Simulation summary

formula	system	theory	remark	E_sol vs. Y₂O₃ (bixbyite, consumed) and HfO₂ (monoclinic, released) [eV per Y]
slab model of the orthorhombic Pca21 HfO₂ (111) surface (free-standing, 6 cation layers)	polar axis c, 1×2 cell, with 2 × (OH⁻ added on the positive face and H⁺ added on the negative face), doped with 2 Y for Hf and 1 O vacancy per 90 Å² cell, dopants in the outermost cation layer at the polarization's negative face	PBEsol on r2SCAN+rVV10 geometries	not checked against measurements	-0.643